{"compound": "Hg2Cd2ZnTe5", "space_group": "I-4m2", "method": "r²SCAN+SOC", "remark": "The undoped crystal's own electrons and holes change the coefficient by 10 μV/K or more up to 10¹⁹ per cm³ at 600 K and up to 10¹⁹ at 900 K, and the second set's often at heavier doping and lower temperature too. Those values, of which some even have their sign reversed, hang on the gap, and on giving electrons and holes the same relaxation time. r2SCAN usually makes a gap too narrow. HSE06 gives these bands a gap of 0.60 eV", "intrinsic carrier concentration ni at T = 300 K [per cm³]": 8.8e+15, "intrinsic carrier concentration ni at T = 600 K [per cm³]": 3.9e+17, "intrinsic carrier concentration ni at T = 900 K [per cm³]": 1.9e+18}
{"compound": "Sr₂CaP₂", "space_group": "Cmc2₁", "method": "r²SCAN+SOC", "intrinsic carrier concentration ni at T = 900 K [per cm³]": 2e+15}
{"compound": "GeP2S6", "space_group": "R3", "method": "r²SCAN+SOC", "remark": "The undoped crystal's own electrons and holes change the coefficient by 10 μV/K or more up to 10¹⁸ per cm³ at 900 K, and the second set's often at heavier doping and lower temperature too. Those values hang on the gap, and on giving electrons and holes the same relaxation time. r2SCAN usually makes a gap too narrow. HSE06 gives these bands a gap of 1.79 eV", "intrinsic carrier concentration ni at T = 600 K [per cm³]": 3.2e+15, "intrinsic carrier concentration ni at T = 900 K [per cm³]": 3.6e+17}
{"compound": "Be₂Ge₂AsP₃", "space_group": "C2", "method": "r²SCAN+SOC", "remark": "The undoped crystal's own electrons and holes change the coefficient by 10 μV/K or more up to 10¹⁸ per cm³ at 900 K, and the second set's often at heavier doping and lower temperature too. Those values hang on the gap, and on giving electrons and holes the same relaxation time. r2SCAN usually makes a gap too narrow. HSE06 gives these bands a gap of 1.44 eV", "intrinsic carrier concentration ni at T = 600 K [per cm³]": 2.4e+15, "intrinsic carrier concentration ni at T = 900 K [per cm³]": 1.3e+17}
{"compound": "TiS", "space_group": "P-6m2", "method": "r²SCAN+SOC", "remark": "The undoped crystal's own electrons and holes change the coefficient by 10 μV/K or more up to 10²⁰ per cm³ at 300 K, up to 10²¹ at 600 K and up to 10²¹ at 900 K, and the second set's often at heavier doping and lower temperature too. Those values hang on the overlap, and on giving electrons and holes the same relaxation time. r2SCAN can close a real gap. HSE06 gives these bands no gap", "intrinsic carrier concentration ni at T = 300 K [per cm³]": 4.2e+20, "intrinsic carrier concentration ni at T = 600 K [per cm³]": 5.2e+20, "intrinsic carrier concentration ni at T = 900 K [per cm³]": 7e+20}
{"compound": "Cu2HgGeSe3S", "space_group": "Cm", "method": "r²SCAN+SOC", "remark": "The undoped crystal's own electrons and holes change the coefficient by 10 μV/K or more up to 10¹⁹ per cm³ at 300 K, up to 10²⁰ at 600 K and up to 10²⁰ at 900 K, and the second set's often at heavier doping and lower temperature too. Those values, of which some even have their sign reversed, hang on the gap, and on giving electrons and holes the same relaxation time. r2SCAN usually makes a gap too narrow. HSE06 gives these bands a gap of 0.58 eV", "intrinsic carrier concentration ni at T = 300 K [per cm³]": 1.1e+18, "intrinsic carrier concentration ni at T = 600 K [per cm³]": 5.9e+18, "intrinsic carrier concentration ni at T = 900 K [per cm³]": 1.8e+19}
{"compound": "AgGa₅Se₄S₄", "space_group": "P-42m", "method": "HSE06+SOC", "intrinsic carrier concentration ni at T = 900 K [per cm³]": 6.1e+15}
{"compound": "Bi₃Te₂S", "space_group": "P-3m1", "method": "r²SCAN+SOC", "remark": "The undoped crystal's own electrons and holes change the coefficient by 10 μV/K or more up to 10¹⁹ per cm³ at 300 K, up to 10²⁰ at 600 K and up to 10²⁰ at 900 K, and the second set's often at heavier doping and lower temperature too. Those values hang on the gap, and on giving electrons and holes the same relaxation time. r2SCAN usually makes a gap too narrow. HSE06 gives these bands a gap of 0.05 eV", "intrinsic carrier concentration ni at T = 300 K [per cm³]": 2e+19, "intrinsic carrier concentration ni at T = 600 K [per cm³]": 8.5e+19, "intrinsic carrier concentration ni at T = 900 K [per cm³]": 1.6e+20}
{"compound": "Ca₃SnF₂", "space_group": "Cmcm", "method": "r²SCAN+SOC", "remark": "The undoped crystal's own electrons and holes change the coefficient by 10 μV/K or more up to 10¹⁸ per cm³ at 900 K, and the second set's often at heavier doping and lower temperature too. Those values hang on the gap, and on giving electrons and holes the same relaxation time. r2SCAN usually makes a gap too narrow. HSE06 gives these bands a gap of 1.39 eV", "intrinsic carrier concentration ni at T = 600 K [per cm³]": 1.8e+15, "intrinsic carrier concentration ni at T = 900 K [per cm³]": 2.1e+17}
{"compound": "YBiO₄", "space_group": "P2/c", "method": "r²SCAN+SOC", "remark": "The undoped crystal's own electrons and holes change the coefficient by 10 μV/K or more up to 10¹⁸ per cm³ at 900 K, and the second set's often at heavier doping and lower temperature too. Those values hang on the gap, and on giving electrons and holes the same relaxation time. r2SCAN usually makes a gap too narrow. HSE06 gives these bands a gap of 2.20 eV", "intrinsic carrier concentration ni at T = 900 K [per cm³]": 1e+17}
{"compound": "Sr2BiAlS5", "space_group": "Cmc21", "method": "r²SCAN+SOC", "intrinsic carrier concentration ni at T = 900 K [per cm³]": 1.9e+15}
{"compound": "SrP", "space_group": "P-62m", "method": "HSE06+SOC", "intrinsic carrier concentration ni at T = 600 K [per cm³]": 7.7e+14, "intrinsic carrier concentration ni at T = 900 K [per cm³]": 6.6e+16}